Computed values

At the MS2 level, SiS2(0 0 1) (space group #205) (11.4 Å slab) (remark: doubtful: it includes the strain energy of another functional's geometry) shows a specific surface energy of -1.48 J m⁻². At the PET-OMat-S (machine-learned potential) level, In2GaAl2Sb5(1 0 0) (space group #44) (4.5 Å slab) shows a specific surface energy of 0.37 J m⁻². At the PET-MAD-S 1.6 (machine-learned potential) level, the (10-10) surface of BaCu (space group P63/mmc) (7.8 Å film) shows a specific surface energy of 0.66 J m⁻². At the LDA level, PbSO3(0 0 1) (space group #62) (10.2 Å slab) (remark: doubtful: it includes the strain energy of another functional's geometry) shows a specific surface energy of 0.39 J m⁻². At the PBE level, the (1 1 0) facet of coloradoite (HgTe) (14.1 Å slab) shows a specific surface energy of 0.11 J m⁻². According to r2SCAN+D3(BJ), CrB-type CaSi(0 0 1) (7.7 Å slab) (remark: doubtful: it includes the strain energy of another functional's geometry) has a specific surface energy of 1.01 J m⁻². At the PET-OMat-S (machine-learned potential) level, the (110) surface of K2MgMnF6 (space group C2/m) (9.3 Å film) (remark: doubtful: the cells may differ in a second way, such as a distortion that only some of them made, so their differences needn't come from the stated change) shows a specific surface energy of 0.36 J m⁻². At the LDA level, Pd4Se(0 0 1) (space group #114) (11.3 Å slab) (remark: doubtful: it includes the strain energy of another functional's geometry) shows a specific surface energy of 1.59 J m⁻². As measured, Ti (P63/mmc) has a mean surface energy of 1.7 J/m². At the PET-OMat-S (machine-learned potential) level, ω-Ti(11-20) (11.3 Å slab) shows a specific surface energy of 1.84 J m⁻². At the r2SCAN level, PdNiGeSi(1 0 0) (space group #31) (8.4 Å slab) shows a specific surface energy of 1.43 J m⁻². At the r2SCAN level, the (11-20) surface of MgPbSeTe (space group R3m) (4.3 Å film) shows a specific surface energy of 0.20 J m⁻². According to PET-OMat-S (machine-learned potential), Hf3As2S3(10-10) (space group #189) (12.4 Å slab) has a specific surface energy of 1.22 J m⁻². At the PBE level, MgSc2Al(1 1 0) (space group #225) (9.7 Å slab) (remark: doubtful: it includes the strain energy of another functional's geometry) shows a specific surface energy of 1.25 J m⁻². According to WC, NbBi(1 1 0) (space group #109) (6.8 Å slab) (remark: doubtful: it includes the strain energy of another functional's geometry) has a specific surface energy of 0.53 J m⁻². According to PET-OMAD-S (machine-learned potential), wurtzite InSb(11-20) (9.2 Å slab) has a specific surface energy of 0.38 J m⁻². At the PBE level, GaAl5As6(1 0 0) (space group #12) (20.0 Å slab) shows a specific surface energy of 0.53 J m⁻².